- monoclinic Cs₂CeY₂S₆ [C2/m]: r2SCAN+rVV10 EFG Vzz (Cs) -13.2 ×10²¹ V/m², η of the EFG at Cs 0.03, Cs quadrupolar coupling constant CQ (absolute value) 1.09 MHz, frequency of the uppermost Cs NQR line 0.234 MHz, EFG Vzz (Ce) 7.40 ×10²¹ V/m², η of the EFG at Ce 0.03
- monoclinic La₂GaGe₂ [C2/m]: DFT (r2SCAN) EFG Vzz (Ga) -4.73 ×10²¹ V/m², η of the EFG at Ga 0.35, Ga quadrupolar coupling constant CQ (absolute value) 19.5 MHz, frequency of the uppermost Ga NQR line 9.97 MHz
- LaScRuGe2 [I-4m2]: DFT (r2SCAN) EFG Vzz (Ge) -10.8 ×10²¹ V/m², η of the EFG at Ge 0.69, Ge quadrupolar coupling constant CQ (absolute value) 51.0 MHz, frequency of the uppermost Ge NQR line 8.16 MHz
- trigonal Zr₃BrCl₇ [P3m1]: r2SCAN+rVV10 EFG Vzz (Zr) -4.32 ×10²¹ V/m², η of the EFG at Zr 0.32, Zr quadrupolar coupling constant CQ (absolute value) 18.4 MHz, frequency of the uppermost Zr NQR line 5.41 MHz, EFG Vzz (Br) 6.67 ×10²¹ V/m², η of the EFG at Br 0.01
- triclinic K₃Tl(IO₃)₆ [P-1]: DFT (r2SCAN) EFG Vzz (Tl) -10.6 ×10²¹ V/m², η of the EFG at Tl 0.77
- rhombohedral Ba₃Pd₂Pt₇ [R-3m]: DFT (r2SCAN) EFG Vzz (Pd) -7.30 ×10²¹ V/m², η of the EFG at Pd 0.00, Pd quadrupolar coupling constant CQ (absolute value) 117 MHz, frequency of the uppermost Pd NQR line 35.0 MHz
- orthorhombic Y₄BiP₂ [Cmcm]: r2SCAN+rVV10 EFG Vzz (Bi) -29.2 ×10²¹ V/m², η of the EFG at Bi 0.55, Bi quadrupolar coupling constant CQ (absolute value) 298 MHz, frequency of the uppermost Bi NQR line 48.4 MHz, EFG Vzz (P) -0.84 ×10²¹ V/m², η of the EFG at P 0.04
- orthorhombic Y₄GeSi₃ [Pmm2]: DFT (r2SCAN) EFG Vzz (Ge) -8.34 ×10²¹ V/m², η of the EFG at Ge 0.30, Ge quadrupolar coupling constant CQ (absolute value) 39.5 MHz, frequency of the uppermost Ge NQR line 6.54 MHz
- monoclinic Ca₃Al₂Sb₄ [C2/c]: r2SCAN+rVV10 EFG Vzz (Al) 0.62 ×10²¹ V/m², η of the EFG at Al 0.76, Al quadrupolar coupling constant CQ (absolute value) 2.21 MHz, frequency of the uppermost Al NQR line 0.608 MHz
- Rb4Np3SbTe8 [R-3m]: r2SCAN+rVV10 EFG Vzz (Sb) -5.02 ×10²¹ V/m², η of the EFG at Sb 0.03, Sb quadrupolar coupling constant CQ (absolute value) 66.0 MHz, frequency of the uppermost Sb NQR line 19.8 MHz
- Ag2MgSnTe4 [I-4]: r2SCAN+rVV10 EFG Vzz (Mg) -0.07 ×10²¹ V/m², η of the EFG at Mg 0.00, Mg quadrupolar coupling constant CQ (absolute value) 0.338 MHz, frequency of the uppermost Mg NQR line 0.101 MHz, EFG Vzz (Sn) -0.27 ×10²¹ V/m², η of the EFG at Sn 0.00
- monoclinic Y₂Co [C2/m]: DFT (r2SCAN) EFG Vzz (Co) -3.15 ×10²¹ V/m², η of the EFG at Co 0.54, Co quadrupolar coupling constant CQ (absolute value) 32.0 MHz, frequency of the uppermost Co NQR line 6.64 MHz